Simulation summary

Calculations on CaAgZn$_{11}$ (C2/m, monoclinic) with r2SCAN yield a resistivity–mean free path product along the worst axis of 12.9 ×10⁻¹⁶ Ω m². With r2SCAN, we obtain for Hf3TaV8 (P3m1) a ħω_p of 2.08 eV, a √⟨v_F²⟩ of 1.49 ×10⁵ m/s, a figure of merit ρ$_{0λ}$ of 19.9 ×10⁻¹⁶ Ω m², a ħω_p,min of 1.62 eV, a maximum plasma energy ħω_p of 2.28 eV and a ρ × λ (best axis) of 17.0 ×10⁻¹⁶ Ω m². With r2SCAN, we obtain for the 119Sn Mössbauer spectrum of Ca$_5$Sn$_2$Sb (I4/mcm, tetragonal) a chemical isomer shift of tin relative to SnO$_2$ or CaSnO$_3$ of 1.85 mm/s, a QS(Sn) of -1.78 mm/s, a main component V$_{zz}$ of the EFG tensor at Sn of 21.2 ×10²¹ V/m² and a (V$_{xx}$ − V$_{yy}$)/V$_{zz}$ at the Sn site of 0.28. With r2SCAN, we obtain for IrAu$_5$Zn$_6$ (C2/m, monoclinic) a spectral reflectance R(λ) at 450 nm of 56 %, a spectral reflectance R(λ) at 550 nm of 63 %, a spectral reflectance R(λ) at 633 nm of 72 % and a spectral reflectance R(λ) at 650 nm of 74 %. With r2SCAN, we obtain for NiRh$_4$CuGa$_2$ (P4/mmm, tetragonal) a main component V$_{zz}$ of the EFG tensor at Ni of 1.85 ×10²¹ V/m², a (V$_{xx}$ − V$_{yy}$)/V$_{zz}$ at the Ni site of 0.00, an unsigned quadrupole coupling constant (QCC) of Ni of 7.25 MHz, a position of the highest-frequency peak in the nickel NQR spectrum of 3.63 MHz, a main component V$_{zz}$ of the EFG tensor at Rh of 1.99 ×10²¹ V/m² and a (V$_{xx}$ − V$_{yy}$)/V$_{zz}$ at the Rh site of 0.64. Calculations on La2AgAu (Pm) with r2SCAN yield a La 5d contribution to N(E$_F$) in states per eV per La atom of 0.90, a La 4f contribution to N(E$_F$) in states per eV per La atom of 0.098, an Ag 4d contribution to N(E$_F$) in states per eV per Ag atom of 0.036 and an Au 5d contribution to N(E$_F$) in states per eV per Au atom of 0.044. Calculations on CsH$_3$As$_4$O$_{12}$ (P1, triclinic) with r2SCAN yield a m$_e$* of 0.59 m0. With r²SCAN+rVV10, we obtain for BaGa2UCl8 (Pmmm) an average atomic basin volume of barium from Bader analysis of 26.1 Å3, an average atomic basin volume of gallium from Bader analysis of 22.8 Å3, an average atomic basin volume of uranium from Bader analysis of 19.0 Å3 and an average atomic basin volume of chlorine from Bader analysis of 29.6 Å3. With r2SCAN, we obtain for LaPt$_2$GaSi (P4/nmm, tetragonal) a number of electrons in occupied 4s states per Ga atom of 1.1, an occupied Ga 4s band center relative to the Fermi level of -6.58 eV, a number of electrons in occupied 4p states per Ga atom of 2.1, an occupied Ga 4p band center relative to the Fermi level of -3.23 eV, a number of electrons in occupied 3p states per Si atom of 2.8 and an occupied Si 3p band center relative to the Fermi level of -4.07 eV. With r²SCAN+rVV10, we obtain for NaLiScCl$_5$ (C2/c, monoclinic) an energy separation ΔE to the next valence band of 0.00 eV. Calculations on Mg2GaCr3S8 (R-3m) with HSE06 yield a calculated smallest valence-to-conduction band separation at the same k-point of 2.38 eV. With r²SCAN+rVV10, we obtain for C$_{10}$H$_8$N$_2$O$_2$S$_2$Sn (P$\bar{1}$, triclinic) a hole effective mass m$_h$* at 2° from the (001) normal of 2.2 m0, an effective hole mass along a direction 2° from the a axis of 7.0 m0 and a hole effective mass m$_h$* at 2° from the b* axis of 35 m0. Calculations on K$_3$NbF$_8$ (P6$_3$mc, hexagonal) with HSE06 yield a calculated E$_{gap}$ of 4.9 eV. Calculations on RbCu4Se3 (P4/mmm) with r2SCAN yield a resistivity–mean free path product along the worst axis of 131 ×10⁻¹⁶ Ω m². Calculations on Mg$_2$AlO$_2$(BO$_3$) (Pbam, orthorhombic) with r²SCAN shifted to the HSE06 gap yield a lowest photon energy with direct absorption coefficient α$_{dir}$ ≥ 1 μm⁻¹ of 7.36 eV, a calculated absorption edge offset above E$_g$ of 0.09 eV, a lowest photon energy with direct absorption coefficient α$_{dir}$ ≥ 10 μm⁻¹ of 8.02 eV, an α$_{direct}$ at λ = 589 nm of 0.00 per μm and a limiting efficiency of a 0.5-micrometre-thick solar cell based on the direct absorption spectrum of 0.0 %. With r²SCAN+U, we obtain for Tl$_3$Mg$_2$NiF$_9$ (P$\bar{3}$m1, trigonal) a nearest-neighbour bond length d(Mg–F) of 2.03 angstrom, a nearest-neighbour bond length d(Ni–F) of 2.05 angstrom and a nearest-neighbour bond length d(Tl–F) of 2.87 angstrom. Calculations on C5H6AgClN2O4 (P-1) with r²SCAN+rVV10 yield a bulk modulus of 20 GPa. Calculations on Y$_3$P$_2$Te (P6$_3$/mmc, hexagonal) with r²SCAN+rVV10 yield an elastic stiffness constant C$_{11}$ of 150 GPa, an elastic stiffness constant C$_{12}$ of 46.9 GPa, an elastic stiffness constant C$_{13}$ of 54.5 GPa, an elastic stiffness constant C$_{33}$ of 146 GPa and an elastic stiffness constant C$_{44}$ of 70.7 GPa. Calculations on MgCu2-type SrAl2 (Fd-3m) with r2SCAN yield a CIE 1976 lightness of 80, an a* coordinate in CIELAB color space of 6, a CIELAB b* of -1 and a CIELAB chroma C* of 6. Calculations on chromium silicon telluride (R$\bar{3}$, rhombohedral) with r²SCAN+rVV10 yield a fully spin-polarised energy range at the top of the valence band of 0.11 eV and an onset of opposite-spin states above the bottom of the conduction band of 0.35 eV. With r2SCAN, we obtain for Ca$_3$Zn$_4$In$_2$ (C2/m, monoclinic) a real part of the dielectric function at 633 nm of -13 and an imaginary part of the dielectric constant at a wavelength of 633 nm of 15. Calculations on Sc3Pd4Cu (R-3m) with r2SCAN yield a CIE 1976 lightness of 69, an a* coordinate in CIELAB color space of 1, a CIELAB b* of 4 and a CIELAB chroma C* of 4. Calculations on Nb2CrPt9 (P4/mmm) with r2SCAN yield a nearest-neighbour bond length d(Nb–Pt) of 2.71 angstrom, a shortest Pt–Pt bond length of 2.78 angstrom and a nearest-neighbour bond length d(Cr–Pt) of 2.80 angstrom. With r2SCAN, we obtain for Ag3Sn (Pmm2) an average Ag Bader charge of -0.08 e and an average Sn Bader charge of 0.23 e. With r²SCAN+rVV10, we obtain for PaNBr (R-3m) a m$_e$* in the ab plane of 7.5 m0 and a c-axis electron effective mass of 18 m0. With HSE06, we obtain for LaY$_2$Sb$_3$ (Immm, orthorhombic) a calculated E$_g$^SOC of 0.00 eV. With r2SCAN, we obtain for La6Mg5Zn (Cmmm) a La 5d contribution to N(E$_F$) in states per eV per La atom of 1.58, a La 4f contribution to N(E$_F$) in states per eV per La atom of 0.12 and a Zn 3d contribution to N(E$_F$) in states per eV per Zn atom of 0.019. Calculations on FeIr6Ga5 (Immm) with r2SCAN yield a main component V$_{zz}$ of the EFG tensor at Fe of 1.88 ×10²¹ V/m² and a (V$_{xx}$ − V$_{yy}$)/V$_{zz}$ at the Fe site of 0.18. With r2SCAN, we obtain for Fe$_3$Co$_2$Ir$_3$ (Pmmm, orthorhombic) a density of states at the Fermi level with spin-orbit coupling of 0.60 per eV per atom and a cohesive energy E$_c$ including the spin-orbit interaction of 5.33 eV atom⁻¹. With r2SCAN, we obtain for LaPt4ZnAl2 (R-3m) an average La Bader charge of 1.68 e, an average Pt Bader charge of -1.61 e, an average Zn Bader charge of 0.67 e and an average Al Bader charge of 2.05 e. With r²SCAN+rVV10 shifted to the HSE06 gap, we obtain for RbAuS (Cmcm, orthorhombic) a lowest photon energy with direct absorption coefficient α$_{dir}$ ≥ 1 μm⁻¹ of 3.42 eV, a calculated absorption edge offset above E$_g$ of 0.55 eV, a lowest photon energy with direct absorption coefficient α$_{dir}$ ≥ 10 μm⁻¹ of 3.79 eV, an α$_{direct}$ at λ = 589 nm of 0.00 per μm and a limiting efficiency of a 0.5-micrometre-thick solar cell based on the direct absorption spectrum of 1.9 %. Calculations on Y$_3$ScCu$_4$ (P4/mmm, tetragonal) with r2SCAN yield a formation energy of -0.2 eV atom⁻¹.